Calculations on Mn2RuTe6 (space group #162) with r2SCAN+rVV10 yield a d ln μ/d ln V of the magnetic moment μ of 0.72 and an incompressibility K of 38.5 GPa.
Measurements on MgO3Si (enstatite, Pbca) find a band gap of 8.8 eV (300 K, normal-incidence specular reflectance). With DFT-HSE06, we obtain for bridgmanite (MgO3Si) (space group #62) a calculated direct band gap of 8.04 eV and a calculated E_g^SOC of 7.95 eV.
With DFT-r2SCAN, we obtain for Rb2AgInF6 (space group Fm-3m) a calculated direct band gap of 2.35 eV.
With DFT-r2SCAN, we obtain for CaGa2Y (space group #38) a zz component of the Ca electric-field-gradient tensor in its principal axis system of -0.95 ×10²¹ V/m², an EFG asymmetry parameter η at the Ca site of 0.84, an unsigned quadrupole coupling constant (QCC) of Ca of 0.942 MHz, a highest-frequency Ca NQR line of 0.187 MHz, a zz component of the Y electric-field-gradient tensor in its principal axis system of -2.20 ×10²¹ V/m² and an EFG asymmetry parameter η at the Y site of 0.15.
With DFT-r2SCAN, we obtain for Al6La5Y (space group #71) a shear modulus of elasticity of 29.9 GPa, an E-modulus of 75.6 GPa, a Poisson coefficient of 0.26, a density of 4.86 g cm⁻³, an incompressibility K of 53.2 GPa and a universal anisotropy index A^U of 3.0.
Calculations on MnPS3 (space group #14) with DFT-r2SCAN yield a Bader volume averaged over Mn sites of 11.9 Å³, a Bader volume averaged over P sites of 10.9 Å³ and a Bader volume averaged over S sites of 27.3 Å³.
With DFT-r2SCAN, we obtain for As4Ni3PdZr3 (space group #6) an elastic constant C44 of 72.0 GPa, an elastic constant C55 of 47.0 GPa, an elastic constant C66 of 71.4 GPa, an elastic constant C15 of -2.5 GPa, an elastic constant C25 of -3.5 GPa and an elastic constant C35 of -7.0 GPa.
With r2SCAN+U, we obtain for La2NpO6 (space group C2/m) a first-neighbor distance r(Np–O) of 1.93 Å and a first-neighbor distance r(La–O) of 2.36 Å.
Calculations on Cl6NaPuV (space group #163) with r2SCAN+U+rVV10 shifted to the HSE06 gap yield a lowest photon energy with direct absorption coefficient α_dir ≥ 1 μm⁻¹ of 2.88 eV, a calculated absorption edge offset above E_g of 0.12 eV, a lowest photon energy with direct absorption coefficient α_dir ≥ 10 μm⁻¹ of 5.22 eV, an absorption coefficient at 589 nm from direct transitions of 0.00 per μm and a maximum theoretical PV efficiency for a 0.5-micrometer-thick absorber (direct absorption only) of 4.6 %.
With DFT-HSE06, we obtain for IPoSc (space group #59) a calculated direct band gap of 1.06 eV, a calculated E_g^SOC of 0.47 eV and a calculated smallest direct gap including spin–orbit coupling (SOC) of 0.54 eV.
Calculations on Zr2Ni6Si (space group C2/m) with DFT-r2SCAN yield an imaginary part of the dielectric constant due to interband transitions at 3 eV of 16 and an imaginary part of the dielectric constant due to interband transitions at 5 eV of 8.7.
With DFT-r2SCAN, we obtain for ScTi2Al2 (space group P4/mbm) a formation energy per atom of -0.32 eV per atom.
Calculations on Na3Pd3In2 (space group P-62m) with DFT-r2SCAN yield a bandwidth of hyperbolic dispersion of 0.00 eV and an average interband contribution to Im(ε) in the 800–2500 nm range of 25.
Calculations on PdPt5Cu6 (space group P2/m) with DFT-r2SCAN yield a plasma energy of 6.03 eV, a Fermi velocity v_F (rms) of 5.17 ×10⁵ m/s, a ρ·λ of 8.43 ×10⁻¹⁶ Ω m², a plasma frequency along the direction where it is lowest of 5.57 eV, a plasma frequency along the direction where it is highest of 6.38 eV and a ρ × λ (best axis) of 7.36 ×10⁻¹⁶ Ω m².
Calculations on DyNa2S4Y (space group #10) with DFT-r2SCAN (remark: 4f levels left out) yield an E_hull of 0.0 meV/atom and a density of 3.91 g cm⁻³.
Calculations on Np3PuRb4Se8 (space group #166) with r2SCAN+rVV10 yield an effective mass of electrons of 7.30 m_e.
With r2SCAN+U, we obtain for Cl6CrLiNa (space group #149) a magnetic moment at the Cr site of 2.51 Bohr magnetons and a magnetic moment at the Cl site of -0.11 Bohr magnetons.
Calculations on CuRhScSn (space group #216) with DFT-r2SCAN (remark: metallic, and in good metals electrons carry most of the heat) yield a ratio of bulk modulus to shear modulus of 3.48, a longitudinal sound velocity of 4.82 km s⁻¹, a speed of sound (transverse waves) of 2.20 km s⁻¹, an average acoustic velocity of 2.48 km s⁻¹, a characteristic Debye temperature Θ of 290 K and a minimum lattice thermal conductivity of 0.79 W m-1 K-1.
With DFT-r2SCAN, we obtain for Mg2ZnIn (space group I4/mmm) a calculated energy gap of 0.00 eV.
With r2SCAN + SOC, we obtain for Ca2Cl2HgO2 (space group #12) a spin splitting of the valence band of 0.00 meV, a spin-splitting parameter α of the valence band of 0.00 eV Å, a spin splitting Δ_CB of 0.00 meV and a spin-splitting parameter α of the conduction band of 0.00 eV Å.
Calculations on Sr2Pt3Al4Si (space group P-4m2) with DFT-r2SCAN yield a plasma energy of 4.83 eV, a Fermi velocity v_F (rms) of 6.07 ×10⁵ m/s, a ρ·λ of 13.6 ×10⁻¹⁶ Ω m², a plasma frequency along the direction where it is lowest of 2.25 eV, a plasma frequency along the direction where it is highest of 5.70 eV and a ρ × λ (best axis) of 9.91 ×10⁻¹⁶ Ω m².
With r2SCAN+rVV10, we obtain for Cu2GeSiTe4 (space group #42) an ε_1 at 633 nm of 10 and an imaginary permittivity ε″ at 633 nm of 7.1.
With DFT-r2SCAN, we obtain for CoNiZnZr (space group #216) a total magnetic moment per atom of 0.00 μ_B/atom.
With DFT-r2SCAN, we obtain for Ag3Br2F6Tc (space group #12) a formation energy per atom of -1.55 eV per atom.